DFT results

crystal & symmetry & functional & remark & formation energy referenced to the R-3 phases of CuVO$_{3}$ and AuVO$_{3}$ [meV atom⁻¹] \\
\hline
CuAuV$_{2}$O$_{6}$ & R3 & BLYP & doubtful: the cell and its end members may not have kept one structure & 26.70 \\